Simulation summary

ordered LiAlSe0.5S1.5 (space group C2, monoclinic) by MACE-MPA-0 (machine-learned potential) → bulk modulus 43 GPa
LaNaTe2 (space group P-3m1, trigonal) by PET-OMat-S (machine-learned potential) → elastic constant C44 9.44 GPa, Poisson's ratio (Hill average) 0.281, longitudinal speed of sound in a polycrystal 2.967 km/s, transverse speed of sound in a polycrystal 1.637 km/s, elastic Debye temperature 164.8 K
Ba2O4Pd (space group Cmmm, orthorhombic) by r²SCAN+D3(BJ)-ATM → theoretical band gap 0.37 eV
Al2BGa3P6 (space group P3m1, trigonal), on the lattice of Ga3Al2BAs6 by DFT (LDA) → theoretical smallest direct gap 0.590 eV
Al2Mg2Se3Te2 (space group P-3m1, trigonal) by r²SCAN+D3(BJ) → mean electron effective mass 0.32 m_e
NaLi2Sb (space group R3m) by DFT-PBEsol → formation energy -0.51 eV/atom
AsAuCs2 (space group Cmcm, orthorhombic), -1.5% biaxial strain in the (001) plane by DFT-r2SCAN → lattice constant a 10.97 Å, lattice constant b 7.701 Å, lattice constant c 6.910 Å, density 6.119 g/cm³, mean distance to the nearest neighbour 3.080 Å, shortest distance from Au to its first shell of neighbours 2.499 Å
CsCl-type RuSi (space group Pm-3m), -1.2% uniaxial strain along [111] by DFT-r2SCAN → lowest optical phonon at the zone centre (negative if imaginary) 225.4 cm⁻¹
TiNb2N (space group P4/nmm), on the lattice of HfNb2N by DFT-PBEsol → theoretical band gap 0.00 eV
Ga2RuZn (space group P4/mmm, tetragonal) by DFT-r2SCAN (remark: doubtful: it relaxed to a cell whose proportions differ from the given one's by over 8%) → elastic Debye temperature 331.5 K
AgPd2Pt (space group P4/mmm, tetragonal) by DFT-PBEsol → elastic constant C13 165.4 GPa, elastic constant C33 236.9 GPa, elastic constant C44 79.96 GPa, Poisson's ratio (Hill average) 0.363, longitudinal speed of sound in a polycrystal 4.381 km/s, transverse speed of sound in a polycrystal 2.032 km/s
As4BePbSnZn (space group I-4, tetragonal) by HISS → theoretical band gap 0.74 eV
GaGeInTe3 (space group I4mm, tetragonal), +1% biaxial strain in the (100) plane by r²SCAN+SOC (remark: doubtful: the average over energy may be far from the value at the Fermi level itself, and can even change the other way) → density of states within about 0.2 eV of the Fermi level 0.338 states/eV per atom
Au3SrZn2 (space group P6/mmm, hexagonal) by AM05 → theoretical band gap 0.00 eV
diamond-cubic Ge (space group Fd-3m) by DFT (LDA) → bulk modulus 72 GPa; vs measured: bulk modulus = 77 GPa (experimental reference value)
ordered PtAl0.25Ga0.75Ge (space group P-43m, cubic), +1% uniaxial strain along [001] by DFT-PBEsol → lowest optical phonon at the zone centre (negative if imaginary) 80.85 cm⁻¹